Compound, System, Functional, Interatomic F-In distance in the activated complex (bond made by the reaction) [Å], Interatomic S-O distance in the activated complex (bond made by the reaction) [Å], "r(S-F) at the TS, bond broken [Å]", Lower limit of the imaginary vibrational frequency at the transition state [cm⁻¹]
"In2O3 (bixbyite), (111) surface, no adsorbates", "ligand transfer O* + SF4 → O-SF3* + F*, which hands F to a top In atom (originally bonded to 5 O), 1.78 nm² cell", r2SCAN+rVV10, 3.34, 1.71, 1.97, 191